First-principles data

- (110)-oriented silicon in which every top surface atom carries one H atom, etch step (*Si)(*SiH)2SiH + HCl(g) → (*Si)(*SiH)2SiCl + H2(g) (HCl replacing H), lateral cell size: 1.25 nm²: transition-state theory on HSE06-D3(BJ)//r2SCAN+rVV10 with a CCSD(T) cluster correction (remark: r2SCAN+rVV10 missed its lab check on barriers) log10 of the rate of crossing the barrier in s⁻¹ (from the gas at 1 Torr, per free site, 25 °C) -22.7, log10 of the rate of crossing the barrier in s⁻¹ (from the gas at 1 Torr, per free site, 250 °C) -11.5, log10 of the rate of crossing the barrier in s⁻¹ (from the gas at 1 Torr, per free site, 600 °C) -5.3, log10 of the rate constant of crossing the barrier in s⁻¹ (from the adsorbed state, 25 °C) -15.6